When thermal ALD of Ni on Ni(111) from Ni(CH2CHCH2)2, then NH3, then H2 (doses: 10 Pa for 2 s then 100 Pa for 10 s then 100 Pa for 10 s, with 5 s purges) is calculated with a mean-field microkinetic model on optB88-vdW//rev-vdW-DF2 (worse than guessing on published processes) (remark: this model missed its lab check; the model has no sink for the precursor's carbon, so any that stays limits growth; no growth of Ni, with solid C favoured; that may be false, as this functional puts deposition too far uphill), the net Ni growth per cycle (100 °C) is 0.0053 atoms/nm².